- ScHf2Zn2 [#63]: DFT-r2SCAN electrons per atom (filled shells, Sc 3d) 2.0, band centre from the Fermi level (filled shells, Sc 3d) -1.62 eV, electrons per atom (filled shells, Hf 5d) 3.4, band centre from the Fermi level (filled shells, Hf 5d) -1.74 eV, electrons per atom (filled shells, Zn 3d) 9.9, band centre from the Fermi level (filled shells, Zn 3d) -7.35 eV
- Mo5GeB2 [#140]: DFT-r2SCAN electrons per atom (filled shells, Mo 4d) 5.2, band centre from the Fermi level (filled shells, Mo 4d) -3.30 eV, electrons per atom (filled shells, Ge 4s) 1.2, band centre from the Fermi level (filled shells, Ge 4s) -10.39 eV, electrons per atom (filled shells, Ge 4p) 2.8, band centre from the Fermi level (filled shells, Ge 4p) -4.46 eV
- C16H15AgClN3 [#2]: r2SCAN+rVV10 electrons per atom (filled shells, H 1s) 0.7, band centre from the valence band top (filled shells, H 1s) -5.97 eV, electrons per atom (filled shells, Cl 3p) 5.7, band centre from the valence band top (filled shells, Cl 3p) -1.73 eV
- Cu5AuGa2 [#139]: DFT-r2SCAN electrons per atom (filled shells, Cu 3d) 9.7, band centre from the Fermi level (filled shells, Cu 3d) -3.27 eV, electrons per atom (filled shells, Au 5d) 9.6, band centre from the Fermi level (filled shells, Au 5d) -5.76 eV, electrons per atom (filled shells, Ga 4s) 1.4, band centre from the Fermi level (filled shells, Ga 4s) -7.14 eV
- NaPb2GaO6 [R3]: DFT-r2SCAN electrons per atom (filled shells, Pb 6s) 1.0, band centre from the valence band top (filled shells, Pb 6s) -6.58 eV, electrons per atom (filled shells, Pb 6p) 0.9, band centre from the valence band top (filled shells, Pb 6p) -2.85 eV, electrons per atom (filled shells, Ga 4s) 0.5, band centre from the valence band top (filled shells, Ga 4s) -5.00 eV
- Sc3Zn3Ga [#44]: DFT-r2SCAN electrons per atom (filled shells, Ga 4p) 3.0, band centre from the Fermi level (filled shells, Ga 4p) -2.63 eV
- Zr6CoS2 [Pnnm]: DFT-r2SCAN electrons per atom (filled shells, Zr 4d) 3.1, band centre from the Fermi level (filled shells, Zr 4d) -1.89 eV, electrons per atom (filled shells, Co 3d) 7.9, band centre from the Fermi level (filled shells, Co 3d) -2.02 eV, electrons per atom (filled shells, S 3p) 4.5, band centre from the Fermi level (filled shells, S 3p) -5.72 eV
- CsAgYBr5 [#15]: r2SCAN+rVV10 electrons per atom (filled shells, Cs 5p) 6.0, band centre from the valence band top (filled shells, Cs 5p) -6.96 eV, electrons per atom (filled shells, Ag 4d) 9.9, band centre from the valence band top (filled shells, Ag 4d) -1.90 eV, electrons per atom (filled shells, Y 4d) 1.7, electrons per atom (filled shells, Br 4p) 5.5